First-principles data

At the r²SCAN level, an O atom (bonded to 1 In, 1 Ga and 2 Zn; to 1 In, 1 Ga and 1 Zn without the defect; 2.79 Å from the defect) at an O vacancy (charge +2; the missing O was bonded to 1 In, 1 Ga and 1 Zn; nearest metals In at 1.8 Å, Zn at 2.1 Å, Ga at 2.5 Å, Zn at 2.8 Å and Zn at 3.1 Å) in reduced-density amorphous InGaZnO₄ (ρ = 5.24 g cm⁻³) (remark: not checked against measurements; a learned potential made the glass; includes a lasting rearrangement of the glass; without the cell's charged background, about 0.2 eV higher per unit of positive charge; with the core hole its sign may differ) shows an initial-state O 1s binding energy relative to the average for oxygen in the defect-free film of 0.27 eV and an initial-state ΔBE(O 1s) vs. the same atom without the defect of 0.51 eV.